First-principles data

With r²SCAN+rVV10, we obtain for monolayer SnSe (SnS type) (at +2% strain along the armchair axis with the other axis held, uniform polarization reversal at fixed lattice, s is the path length over all atoms) (remark: not checked against measurements) a total energy at path coordinate s = 0.12 Å referenced to the starting point of 15.8 meV per 4-atom cell, a total energy at path coordinate s = 0.26 Å referenced to the starting point of 66.1 meV per 4-atom cell, a total energy at path coordinate s = 0.43 Å referenced to the starting point of 97.8 meV per 4-atom cell, a total energy at path coordinate s = 0.57 Å referenced to the starting point of 87.6 meV per 4-atom cell and a total energy at path coordinate s = 0.69 Å referenced to the starting point of 80.8 meV per 4-atom cell.